| Formula | Symmetry | System | Functional | Remark | Result |
|---|---|---|---|---|---|
| TaC | Fm3̄m | silicon interstitial | PBEsol on r²SCAN geometries | not checked against measurements | dissolution energy of Si, referenced to bulk Si 7.27 eV |
| an extra Al atom in porous organosilicate glass (SiCOH) with two methyl groups to three Si | - | charge +2, Fermi level at mid-gap, mean over cells' lowest sites | r2SCAN | not checked against measurements; the glass is a bond-switching model | E_sol (ref. bulk Al) 3.76 eV; insertion energy relative to an isolated Al atom 0.17 eV |
| interstitial Sr in OSG (SiCOH) (a quarter of bridging linkages CH₂) | - | q = +2, midgap Fermi level, mean over the most stable site in each supercell | r2SCAN | not checked against measurements; the glass is a bond-switching model | E_sol (ref. bulk Sr) -1.06 eV; insertion energy relative to an isolated Sr atom -2.89 eV |
| single Li impurity in porous organosilicate glass (SiCOH) with methyl groups numbering two-thirds of the Si atoms | - | q = +1, midgap Fermi level, mean over the most stable site in each supercell | r²SCAN+rVV10 on r²SCAN geometries | not checked against measurements; the glass is a bond-switching model | E_sol (ref. bulk Li) -1.38 eV; insertion energy relative to an isolated Li atom -3.00 eV |